an MFM capacitor at V = 0 (film: Pca21 Hf₀.₅Zr₀.₅O₂ (111), both electrodes: Ru (0001)) (6 cation planes thick, ordered alloy, hcp Ru strained to fit the film, abrupt single-domain model, polarization counted from cubic fluorite, with 1/2 O added for each outermost cation at its top interface, polarized toward the top interface) was studied in LDA on r²SCAN+rVV10 geometries (remark: not checked against measurements; includes any change in the interface's reconstruction), where its energy of the oxidized interface relative to the stoichiometric one (uncorrected, referenced to O₂ at 0 K) equals -3.44 eV per O added. an orthorhombic (Pca2_1) Hf₀.₅Zr₀.₅O₂(001) ferroelectric capacitor with Ti-terminated TiN(111) electrodes at zero bias (8 cation planes thick, ordered alloy, rock-salt TiN strained to fit the film, abrupt single-domain model, polarization counted from cubic fluorite, with 1 O added for each outermost cation at its top interface, polarized away from the top interface) was studied in PBEsol on r²SCAN+rVV10 geometries (remark: not checked against measurements; the film became distorted at an interface; the reference film became distorted at an interface; includes any change in the interface's reconstruction), where its energy of the oxidized interface relative to the stoichiometric one (uncorrected, referenced to O₂ at 0 K) equals -4.82 eV per O added.